Calculated properties

one Pb atom on free-standing monolayer 1H-MoS2 with Nb in place of one Mo, where it lands; r2SCAN+rVV10; Bader partial charge of lead 0.74 e; m$_{Hirshfeld}$(Pb) 0.69 μB; total magnetic moment 1 μB; closest Pb–S distance 2.72 Å